compound, system, theory, remark, result
amorphous InGaZnO4 surface model (OH coverage = 6.9 nm⁻²), "band of the O-H stretch of OH bonded to Ga and In (one mode per cell) at the reacting site after the step O-H* + O-SiH2(NEt2)* → (O)2SiH2* + HNEt2 (earlier: SiH2(NEt2)2 binds at O-H and loses NEt2 as HNEt2), A_cell = 1.2 nm²", GGA-PBEsol, "not checked against measurements; one small patch, and a learned potential made the glass; the product may have lower forms", "infrared intensity (per cell, field normal to the surface) 13 km/mol"
H-covered Si(001)-2×1, "band of the bend of SiH bonded to two Si and Sn (mixed with the bend of SiH bonded to three Si; the higher in wavenumber of 2 such; one mode per cell) at the reacting site before the step H* + H* → H2(g) (at neighbouring atoms of two dimers in one row (Si-H and Sn-H)), 2.4 nm² cell", GGA-PBEsol, not checked against measurements, "infrared intensity (per cell, field normal to the surface) 0.0 km/mol"
α-quartz SiO2(10-10) with 7.6 vicinal SiOH/nm², "band of the O-H stretch of hydrogen-bonded OH bonded to Si (the lower in wavenumber of 2 such; one mode per cell) at the reacting site after the step O-H* + HfCl4 → O-HfCl3* + HCl, A_cell = 1.3 nm²", GGA-PBEsol, "not checked against measurements; the product may have lower forms; rough, from few k-points", "infrared intensity (per cell, summed over both in-plane directions) 790 km/mol"
"(110) face of zinc-blende ZnS covered with one H2S per outermost zinc atom, with one in three molecules dissociated into SH and H", "band of the torsion of SH bonded to Zn (mixed with the bend of SH bonded to three Zn; the higher in wavenumber of 2 such; one mode per cell), A_cell = 1.2 nm²", r²SCAN+rVV10, not checked against measurements, "infrared intensity (per cell, field normal to the surface) 0.0 km/mol"
"a-Si2N2O with NH2, OH and NH surface densities of 1.7, 3.4 and 3.4 nm⁻²", "band of the bend of OH bonded to Si (mixed with the rock of NH2 bonded to Si; antisymmetric Si-N stretch of NH bonded to two Si; the 3rd highest in wavenumber of 3 such; one mode per cell), A_cell = 1.2 nm²", rev-vdW-DF2, "not checked against measurements; one small patch, and a learned potential made the glass", "infrared intensity (per cell, field normal to the surface) 0.4 km/mol"
bare Mo(110) surface, "band of the Si-H stretch of SiH bonded to three Mo (one mode per cell) at the reacting site before the step SiH3* → SiH2* + H* (earlier: SiH4 dissociates at its bond to H), A_cell = 1.1 nm²", rev-vdW-DF2, not checked against measurements, "infrared intensity (per cell, field normal to the surface) 35 km/mol"
"Si0.5Ge0.5(100)-(2×1), with one H on each dimer atom", "band of the C-H stretch of CH2 bonded to C and N (mixed with the symmetric C-H stretch of CH3 bonded to N; the lower in wavenumber of 2 such; 3 modes per cell) at the reacting site after the step Si-H* + Hf(NEtMe)4 → Si-Hf(NEtMe)3* + HNEtMe, 1.2 nm² cell", GGA-PBEsol, not checked against measurements; one random arrangement of the alloy; the product may have lower forms, "infrared intensity (per cell, field normal to the surface) 72 km/mol"
bare Rh(111) surface, "band of the skeletal bend at C bonded to Ni and O (mixed with the skeletal bend at Ni bonded to three C and three Rh; 2 modes per cell) at the reacting site after the step Ni(CO)4 → Ni(CO)3* + CO*, A_cell = 1.0 nm²", r²SCAN+rVV10, not checked against measurements; the product may have lower forms, "infrared intensity (per cell, field normal to the surface) 0.0 km/mol"
amorphous Si3N4 surface carrying 4.3 × 10¹⁴ NH2/cm² and 4.3 × 10¹⁴ NH/cm², "band of the antisymmetric N-H stretch of hydrogen-bonded NH2 bonded to Si (one mode per cell) at the reacting site after the step N-H* + SiMe3(NMe2) → N-SiMe3* + HNMe2, A_cell = 1.2 nm²", r²SCAN+rVV10, "not checked against measurements; one small patch, and a learned potential made the glass; the product may have lower forms", "infrared intensity (per cell, field normal to the surface) 1.3 km/mol"
hydroxylated α-Al2O3(0001) (15.3 bridging OH/nm²), "band of the Al-O stretch of OH bonded to two Al and Hf (mixed with the Hf-O stretch of OH bonded to Hf; one mode per cell) at the reacting site after the step O-HfCl3* + H2O → O-HfCl2(OH)* + HCl (earlier: HfCl4 binds at O-H and loses Cl as HCl), A_cell = 1.4 nm²", GGA-PBEsol, "not checked against measurements; the product may have lower forms; less sure, as it couples to atoms that were held; rough, from few k-points", "infrared intensity (per cell, summed over both in-plane directions) 400 km/mol"
"hydroxylated monoclinic ZrO2(001), with 7.5 bridging OH per nm²", "band of the umbrella of CH3 bonded to Si (3 modes per cell) at the reacting site after the step O-H* + SiMe3(NMe2) → O-SiMe3* + HNMe2, 1.1 nm² cell", GGA-PBEsol, not checked against measurements; the product may have lower forms, "infrared intensity (per cell, field normal to the surface) 19 km/mol"
bare Pt(111) surface, "band of the Mo-O stretch of O bonded to Mo and Pt (one mode per cell) at the reacting site after the step MoO2Cl2 → MoO2Cl* + Cl*, A_cell = 1.1 nm²", rev-vdW-DF2, not checked against measurements; the product may have lower forms, "infrared intensity (per cell, field normal to the surface) 0.5 km/mol"